First-principles data

neutral Si–O bond hydrolysis in SiF3–OSi(OH)2F (SiO2 cluster model) in water, 3 additional explicit water molecules, pure water, associative mechanism
functional: PBE0-D3(BJ)/SMD//B3LYP-D4
remark: this method missed its lab check
ΔG(isolated reactants → Si–O cleavage TS4) at 25 °C: 22.1 kJ/mol
ΔGPC relative to isolated reactants (T = 25 °C): 9.1 kJ/mol

H2SO4-facilitated water attack on cluster-modeled SiO2 (SiF3-OSiH3) with Si-O bond rupture in an aqueous medium, explicit solvation by 3 extra waters, 1 molar etchant in preassociated form, associative channel
functional: ωB97M-V/SMD//B3LYP-D4
remark: this method missed its lab check; no saddle was found, so a constrained structure stands in for it
ΔG(isolated reactants → Si–O cleavage TS4) at 25 °C: 44.9 kJ/mol

H2PO4⁻-assisted reaction Si(OSiH3)2F-OSiH3 + H2O (aq, Si-O cleavage, SiO2 cluster model), 3 additional explicit water molecules, 1 M etchant, associative mechanism
functional: ωB97M-V/SMD//B3LYP-D4
remark: this method missed its lab check
ΔG(isolated reactants → Si–O cleavage TS4) at 25 °C: 52.3 kJ/mol
ΔGPC relative to isolated reactants (T = 25 °C): 31.5 kJ/mol

the aqueous cleavage of the Si-O bond of Si(OSiH3)F2-OSiH3 (a cluster model of SiO2) by F⁻, 3 further explicit waters, etchant at 1 mol/L, associative path
functional: PBE0-D3(BJ)/SMD//B3LYP-D4
remark: this method missed its lab check
ΔG(isolated reactants → Si–O cleavage TS4) at 25 °C: 43.0 kJ/mol
ΔGPC relative to isolated reactants (T = 25 °C): 7.2 kJ/mol

HF-facilitated water attack on cluster-modeled SiO2 (SiF3-OSiH3) with Si-O bond rupture in an aqueous medium, 3 additional explicit water molecules, 1 M etchant, associative mechanism
functional: ωB97M-V/C-PCM//B3LYP-D4
remark: this method missed its lab check
ΔG(isolated reactants → Si–O cleavage TS4) at 25 °C: 54.0 kJ/mol
ΔGPC relative to isolated reactants (T = 25 °C): 36.2 kJ/mol

neutral Si–O bond hydrolysis in SiF3–OSi(OH)3 (SiO2 cluster model) in water, 3 additional explicit water molecules, pure water, associative mechanism
functional: ωB97M-V/SMD//B3LYP-D4
remark: this method missed its lab check
ΔG(isolated reactants → Si–O cleavage TS4) at 25 °C: 24.8 kJ/mol
ΔGPC relative to isolated reactants (T = 25 °C): 11.4 kJ/mol

the aqueous cleavage of the Si-O bond of Si(OSiH3)F2-OSiH3 (a cluster model of SiO2) by H2F3⁻, 3 further explicit waters, etchant at 1 mol/L, associative path
functional: ωB97M-V/SMD//B3LYP-D4
remark: this method missed its lab check
ΔG(isolated reactants → Si–O cleavage TS4) at 25 °C: 6.7 kJ/mol
ΔGPC relative to isolated reactants (T = 25 °C): -8.8 kJ/mol

Si–N bond cleavage by OH⁻ at Si(NH2)2-NH in the Si(NH2)2NH(SiH2NH)2 ring (silicon nitride cluster model) in aqueous solution, 3 additional explicit water molecules, 1 M etchant, associative mechanism
functional: PBE0-D3(BJ)/SMD//B3LYP-D4
remark: this method missed its lab check
Gibbs energy of the fourth transition state relative to the separated reactants (Si-N breaks and 2 H transfers, 25 °C): 63.5 kJ/mol
ΔGPC relative to isolated reactants (T = 25 °C): -28.2 kJ/mol

aq. HO2⁻ oxidation of SiH(SiH3)F-SiH3 (Si-Si bond, Si cluster model), 3 extra explicit H2O, [etchant] = 1 M, multistep oxidation pathway
functional: PBE0-D3(BJ)/SMD//B3LYP-D4
remark: this method missed its lab check
Gibbs energy of the fourth transition state relative to the separated reactants (Si-O forms, Si-Si breaks, O-O breaks and H transfer, 25 °C): -10.4 kJ/mol
ΔGPC relative to isolated reactants (T = 25 °C): -520.0 kJ/mol

the aqueous cleavage of the Ge-O bond of GeCl3-OGeH3 (a cluster model of GeO2) by HF2⁻, 3 further explicit waters, etchant at 1 mol/L, associative path
functional: PBE0-D3(BJ)/SMD//B3LYP-D4
remark: this method missed its lab check
ΔG(isolated reactants → Ge–O cleavage TS4) at 25 °C: 29.1 kJ/mol
ΔGPC relative to isolated reactants (T = 25 °C): -7.4 kJ/mol

the aqueous cleavage of the Si-O bond of SiF3-OSi(OSiH3)3 (a cluster model of SiO2) by HF, 3 further explicit waters, etchant at 1 mol/L, associative path
functional: PBE0-D3(BJ)/SMD//B3LYP-D4
remark: this method missed its lab check
G_rel of TS4 (Si-O scission, H transfer, T = 25 °C, isolated reactants as zero): 29.2 kJ/mol
ΔGPC relative to isolated reactants (T = 25 °C): 11.3 kJ/mol

aqueous Si-O scission with NH2O⁻ as the etching species (SiF3-OSiH3 cluster for SiO2), 3 additional explicit water molecules, 1 M etchant, associative mechanism
functional: ωB97M-V/C-PCM//B3LYP-D4
remark: this method missed its lab check
Gibbs free energy of TS4 (Si–O bond formation) relative to the separated reactants at 25 °C: -44.7 kJ/mol
Gibbs free energy change from the separated reactants to the fourth intermediate (an adduct) at 25 °C: -83.7 kJ/mol
Gibbs energy of the fifth transition state relative to the separated reactants (Si-O breaks and H transfer, 25 °C): -33.8 kJ/mol
ΔGPC relative to isolated reactants (T = 25 °C): -69.3 kJ/mol

aqueous reaction of H2SO4 with Si(NH2)3–NHSiH3 (a molecular model of silicon nitride) to cleave the Si–N linkage, explicit solvation by 3 extra waters, 1 molar etchant in preassociated form, associative channel
functional: LC-ωPBE-D3(BJ)/SMD//B3LYP-D4
remark: this method missed its lab check
Gibbs free energy of TS4 (Si–O bond formation) relative to the separated reactants at 25 °C: -79.9 kJ/mol
Gibbs free energy change from the separated reactants to the fourth intermediate (an adduct) at 25 °C: -138.1 kJ/mol
Gibbs free energy of the fifth intermediate (adduct) relative to the separated reactants at 25 °C: -90.4 kJ/mol
relative Gibbs energy of adduct IM6 at 25 °C (separated reactants = 0): -101.7 kJ/mol
Gibbs energy of the seventh transition state relative to the separated reactants (Si-N breaks, 25 °C): -76.0 kJ/mol
ΔGPC relative to isolated reactants (T = 25 °C): -123.8 kJ/mol

the aqueous cleavage of the Si-O bond of SiF3-OB(OH)3⁻ (a cluster model of borosilicate glass) by water, 3 further explicit waters, in pure water, associative path
functional: ωB97M-V/SMD//B3LYP-D4
remark: this method missed its lab check; no saddle was found, so a constrained structure stands in for it
ΔG(isolated reactants → Si–O cleavage TS4) at 25 °C: 24.8 kJ/mol

the aqueous cleavage of the Ti-N bond of Ti(OH)3-NHTi(OH)3 (a cluster model of the oxidised surface of a nitride of Ti) by H2O2 (keeping its O-O bond), 3 further explicit waters, etchant at 1 mol/L, a path on which the metal first binds the new group
functional: PBE0-D3(BJ)/SMD//B3LYP-D4
remark: this method missed its lab check; includes the metal's uptake of water; the metal may hold too few waters; forms with a further bridge, which can be much lower, were left out
ΔG(isolated reactants → Ti–N cleavage TS4) at 25 °C: -21.0 kJ/mol
ΔGPC relative to isolated reactants (T = 25 °C): -77.9 kJ/mol

the aqueous cleavage of the Al-O bond of Al(OH)2(H2O)-OSi(OH)3 (a cluster model of a silicate of Al) by HF2⁻ with NH4⁺, 3 further explicit waters, etchant at 1 mol/L, its parts already together, a path on which the metal first binds the new group
functional: ωB97M-V/C-PCM//B3LYP-D4
remark: this method missed its lab check; in ωB97M-V/SMD it lies below a neighboring minimum, so is no barrier from that side; includes the metal's uptake of water; the metal may hold too few waters; forms with a further bridge, which can be much lower, were left out
ΔG(isolated reactants → Al–O cleavage TS4) at 25 °C: -59.5 kJ/mol

aqueous Si-N scission with OH⁻ as the etching species (Si(OH)3-NHCH3 cluster for SiCN), 3 additional explicit water molecules, 1 M etchant, associative mechanism
functional: ωB97M-V/C-PCM//B3LYP-D4
remark: this method missed its lab check
ΔG(isolated reactants → Si–N cleavage TS4) at 25 °C: -11.1 kJ/mol
ΔGPC relative to isolated reactants (T = 25 °C): -52.5 kJ/mol

the aqueous cleavage of the Ge-O bond of GeF3-OSiH3 (a cluster model of SiGe's oxide) by HF with H3O⁺, 3 further explicit waters, etchant at 1 mol/L, its parts already together, associative path
functional: LC-ωPBE-D3(BJ)/SMD//B3LYP-D4
remark: this method missed its lab check; the vibrations don't confirm a saddle
ΔG(isolated reactants → Ge–O cleavage TS4) at 25 °C: 15.4 kJ/mol

aqueous Si-O scission with HF2⁻ as the etching species (SiF3-OSi(OH)3 cluster for SiO2), 3 additional explicit water molecules, 1 M etchant, associative mechanism
functional: ωB97M-V/C-PCM//B3LYP-D4
remark: this method missed its lab check
ΔG(isolated reactants → Si–O cleavage TS4) at 25 °C: -26.3 kJ/mol
ΔGPC relative to isolated reactants (T = 25 °C): -48.6 kJ/mol

the aqueous cleavage of the Ge-O bond of Ge(OH)2F-OGe(OH)3 (a cluster model of GeO2) by water, 3 further explicit waters, in pure water, associative path
functional: ωB97M-V/C-PCM//B3LYP-D4
remark: this method missed its lab check
ΔG(isolated reactants → Ge–O cleavage TS4) at 25 °C: 18.3 kJ/mol
ΔGPC relative to isolated reactants (T = 25 °C): 14.2 kJ/mol

aqueous cleavage of the Si-N bond of Si(NH2)2(OH)-NHSiH3 (a cluster model of silicon nitride) by acetic acid, 3 additional explicit water molecules, 1 M etchant, associative mechanism
functional: ωB97M-V/C-PCM//B3LYP-D4
remark: this method missed its lab check
Gibbs free energy of TS4 (Si–O bond formation) relative to the separated reactants at 25 °C: 15.8 kJ/mol
Gibbs free energy change from the separated reactants to the fourth intermediate (an adduct) at 25 °C: -11.9 kJ/mol
ΔG (separated reactants → TS5, H transfer, T = 25 °C): 26.9 kJ/mol
Gibbs free energy of the fifth intermediate (adduct) relative to the separated reactants at 25 °C: 25.9 kJ/mol
Gibbs energy of the sixth transition state relative to the separated reactants (H transfer, 25 °C): 33.9 kJ/mol
relative Gibbs energy of adduct IM6 at 25 °C (separated reactants = 0): 22.5 kJ/mol

aqueous Si-O scission with OH⁻ as the etching species (SiF3-OSiH3 cluster for SiO2), 3 additional explicit water molecules, 1 M etchant, associative mechanism
functional: DLPNO-CCSD(T)/CBS//B3LYP-D4 plus ωB97M-V/SMD solvation
remark: this method missed its lab check
ΔG(isolated reactants → Si–O cleavage TS4) at 25 °C: -17.1 kJ/mol
ΔGPC relative to isolated reactants (T = 25 °C): -61.3 kJ/mol

aqueous cleavage of the Sn-O bond of Sn(CH3)(OH)2-OSn(OH)2CH3 (a cluster model of a tin-oxo resist) by HF2⁻, microsolvated by 3 extra waters, 1 mol/L etchant, metal binds the entering ligand first
functional: PBE0-D3(BJ)/SMD//B3LYP-D4
remark: this method missed its lab check; includes the metal's uptake of water; the metal may hold too few waters; forms with a further bridge, which can be much lower, were left out
ΔG(isolated reactants → Sn–O cleavage TS4) at 25 °C: -11.2 kJ/mol
ΔGPC relative to isolated reactants (T = 25 °C): -35.8 kJ/mol

aq. HO2⁻ oxidation of Si(SiH3)2F-SiH3 (Si-Si bond, Si cluster model), 3 extra explicit H2O, [etchant] = 1 M, multistep oxidation pathway
functional: r2SCAN-D4/SMD//B3LYP-D4
remark: this method missed its lab check
Gibbs energy of the fourth transition state relative to the separated reactants (Si-O forms, Si-Si breaks, O-O breaks and H transfer, 25 °C): -33.7 kJ/mol
ΔGPC relative to isolated reactants (T = 25 °C): -522.1 kJ/mol

the aqueous cleavage of the Si-O bond of Si(OH)F2-OSiH3 (a cluster model of SiO2) by HF2⁻, 3 further explicit waters, etchant at 1 mol/L, associative path
functional: DLPNO-CCSD(T)/CBS//B3LYP-D4 plus ωB97M-V/SMD solvation
remark: this method missed its lab check
ΔG(isolated reactants → Si–O cleavage TS4) at 25 °C: 3.5 kJ/mol
ΔGPC relative to isolated reactants (T = 25 °C): -19.4 kJ/mol

Si-Si bond-breaking attack of HF2⁻(aq) on the SiH2(OH)-SiF3 cluster model of silicon, 3 additional explicit water molecules, 1 M etchant, associative mechanism
functional: ωB97M-V/C-PCM//B3LYP-D4
remark: this method missed its lab check; in ωB97M-V/SMD it lies below a neighboring minimum, so is no barrier from that side
TS4 Gibbs energy ΔG referenced to the separate reactants at 25 °C (transfer of hydrogen): -15.8 kJ/mol

Si-O bond breaking by aqueous HF etchant in a SiF3-OB(OH)2 cluster model of BSG (borosilicate glass), 3 additional explicit water molecules, 1 M etchant, associative mechanism
functional: ωB97M-V/SMD//B3LYP-D4
remark: this method missed its lab check
ΔG(isolated reactants → Si–O cleavage TS4) at 25 °C: 8.3 kJ/mol
ΔGPC relative to isolated reactants (T = 25 °C): -15.1 kJ/mol

the aqueous cleavage of the Si-O bond of SiF3-OSi(CH3)3 (a cluster model of a silylated oxide or low-k film) by water (helped by H3PO4), 3 further explicit waters, etchant at 1 mol/L, associative path
functional: PBE0-D3(BJ)/SMD//B3LYP-D4
remark: this method missed its lab check
ΔG(isolated reactants → Si–O cleavage TS4) at 25 °C: 58.9 kJ/mol
ΔGPC relative to isolated reactants (T = 25 °C): 27.7 kJ/mol

aqueous Ge–O bond-breaking reaction between H2O and Ge(OH)3-OSi(OH)3 (a molecular model of the oxide of SiGe), 3 additional explicit water molecules, pure water, associative mechanism
functional: LC-ωPBE-D3(BJ)/SMD//B3LYP-D4
remark: this method missed its lab check; the vibrations don't confirm a saddle
ΔG(isolated reactants → Ge–O cleavage TS4) at 25 °C: 43.7 kJ/mol

the aqueous cleavage of the Si-N bond of Si(NH2)2F-NHSiH3 (a cluster model of silicon nitride) by HF2⁻, 6 further explicit waters, etchant at 1 mol/L, associative path
functional: ωB97M-V/SMD//B3LYP-D4
remark: this method missed its lab check
ΔG(isolated reactants → Si–N cleavage TS4) at 25 °C: 15.5 kJ/mol
ΔGPC relative to isolated reactants (T = 25 °C): -59.1 kJ/mol

the aqueous cleavage of the Si-O bond of Si(OSiH3)F2-OSiH3 (a cluster model of SiO2) by water (helped by ethylenediamine), 3 further explicit waters, etchant at 1 mol/L, associative path
functional: PBE0-D3(BJ)/SMD//B3LYP-D4
remark: this method missed its lab check
ΔG(isolated reactants → Si–O cleavage TS4) at 25 °C: 15.9 kJ/mol
ΔGPC relative to isolated reactants (T = 25 °C): -15.0 kJ/mol

cleavage of the Ta–O bond by H2O2 (O–O bond retained) in water for the TaO(OH)2-OTaO(OH)2 cluster model of Ta2O5, microsolvated by 3 extra waters, 1 mol/L etchant, metal binds the entering ligand first
functional: ωB97M-V/C-PCM//B3LYP-D4
remark: this method missed its lab check; includes the metal's uptake of water; the metal may hold too few waters; forms with a further bridge, which can be much lower, were left out
relative Gibbs energy of TS4 (2 H transfers, 25 °C, separated reactants taken as zero): -92.0 kJ/mol
Gibbs energy of the fourth intermediate relative to the separated reactants (with the bond whole and a new group other than water on the metal, 25 °C): -139.8 kJ/mol
Gibbs energy at 25 °C of the fifth transition state, in which the tantalum–oxygen bond breaks, measured from the separate reactants: -84.1 kJ/mol
ΔGPC relative to isolated reactants (T = 25 °C): -84.6 kJ/mol